* Cd₂Cu₄Ge₂SSeTe₆ (Cm): HSE06 computed band-gap energy 0.83 eV
* TaMo3S8 (Imm2): r²SCAN+rVV10 volume per atom 18.4 A^3/atom